Calculated properties

r²SCAN+U predicts that Ba₂Nd₂Co₄O₁₁ [P2/m] has an orbital-resolved DOS at EF for Ba 5d (eV⁻¹ per Ba atom) of 0.003, an orbital-resolved DOS at EF for Nd 5d (eV⁻¹ per Nd atom) of 0.009, an orbital-resolved DOS at EF for Co 3d (eV⁻¹ per Co atom) of 0.17 and an orbital-resolved DOS at EF for O 2p (eV⁻¹ per O atom) of 0.11.
r2SCAN predicts that Y₅Sc₅Sn₆ [Amm2] has an orbital-resolved DOS at EF for Y 4d (eV⁻¹ per Y atom) of 0.58, an orbital-resolved DOS at EF for Sc 3d (eV⁻¹ per Sc atom) of 0.86, an orbital-resolved DOS at EF for Sn 5s (eV⁻¹ per Sn atom) of 0.006 and an orbital-resolved DOS at EF for Sn 5p (eV⁻¹ per Sn atom) of 0.062.
r2SCAN predicts that Ti₄Nb₄Ir [I4/mmm] has an orbital-resolved DOS at EF for Ti 3d (eV⁻¹ per Ti atom) of 1.38, an orbital-resolved DOS at EF for Nb 4d (eV⁻¹ per Nb atom) of 1.18 and an orbital-resolved DOS at EF for Ir 5d (eV⁻¹ per Ir atom) of 0.40.
r2SCAN predicts that La₃Pt₄As₄ [Immm] has an orbital-resolved DOS at EF for La 5d (eV⁻¹ per La atom) of 0.43, an orbital-resolved DOS at EF for La 4f (eV⁻¹ per La atom) of 0.062, an orbital-resolved DOS at EF for Pt 5d (eV⁻¹ per Pt atom) of 0.26, an orbital-resolved DOS at EF for As 4s (eV⁻¹ per As atom) of 0.033 and an orbital-resolved DOS at EF for As 4p (eV⁻¹ per As atom) of 0.19.